DFT results

Compound & Space group & System & Method & Remark & Result \\
\hline
Se1 Te3 W2 & Pm & two-dimensional structure, 2-layer-thick film & LDA & - & DOS near EF (about ±0.2 eV) 0.203 states/eV per atom \\
Hf2 Ir1 Si2 & Immm & (100) facet, thickness t = 7.5 Å & LDA & doubtful: it includes the strain energy of another functional's geometry & surface energy 2.97 J/m² \\